DFT results

1. hexagonal Ca2Ru3Rh3B4 [P6/mmm, no. 191]: GGA-PBEsol magnetic moment per atom 0.0 μ_B/atom
2. rhombohedral Be3BC [R-3m, no. 166]: r²SCAN computed VBM–CBM gap 0.0 eV
3. orthorhombic Cs2ZnSn [Pmma, no. 51]: r²SCAN ΔE_f -0.1 eV atom⁻¹
4. ScCrHfO5 [Cc]: GGA-PBE computed VBM–CBM gap 1.6 eV
5. rhombohedral Ag2TiBr6 [R-3, no. 148], gap: HSE06: the Bethe-Salpeter equation (on r²SCAN's bands, from HSE06's gap) energy of the lowest optically active exciton (with E_g from HSE06) 1.66 eV
6. CuFe2O2Cl4 [P42/m]: r²SCAN+rVV10 density 2.99 g cm⁻³, energy above the lowest-energy combination of other phases 39 meV atom⁻¹, crystal binding energy relative to isolated atoms 3.98 eV atom⁻¹
7. tetragonal LiAg2PS4 [I-42m, no. 121]: r²SCAN cell volume per atom 21 A^3/atom
8. Ti2SnB [R3m]: r²SCAN cell volume per atom 15 A^3/atom
9. monoclinic HfB2O5 [P2_1/c, no. 14]: PBE0 ΔE_f -2.9 eV atom⁻¹
10. tetragonal NaLuF4 [P4/mmm, no. 123]: r²SCAN bulk elastic modulus 80 GPa
11. monoclinic perovskite BiScO3: HSE computed VBM–CBM gap 3.9 eV
12. ScCo5 [F-43m]: r²SCAN cell volume per atom 13 A^3/atom
13. tetragonal MnThV2O8 [I-4m2, no. 119]: r²SCAN+U density 5.26 g cm⁻³, energy above the lowest-energy combination of other phases 1 meV atom⁻¹
14. monoclinic SrPbBr4 [P2_1, no. 4]: r²SCAN+rVV10 cell volume per atom 33 A^3/atom
15. orthorhombic KBe4AsSe3 [Amm2, no. 38]: r²SCAN+rVV10 computed minimum direct band gap 2.77 eV
16. orthorhombic LiCaP [Pnma, no. 62]: LAK cell volume per atom 19 A^3/atom